- NiAs-type MgTe: an optimally tuned hybrid (PBE-based) tuned short-range exact-exchange mixing parameter 33.1 %, Wannier spread Ω of the orbital used for tuning 3.19 Å²
- spinel MgY<sub>2</sub>Te<sub>4</sub>: an optimally tuned hybrid (PBE-based) tuned short-range exact-exchange mixing parameter 40.1 %, Wannier spread Ω of the orbital used for tuning 3.18 Å²
- AgLuCaTe<sub>3</sub> in Pnma: an optimally tuned hybrid (PBE-based) tuned short-range exact-exchange mixing parameter 35.6 %, Wannier spread Ω of the orbital used for tuning 3.34 Å²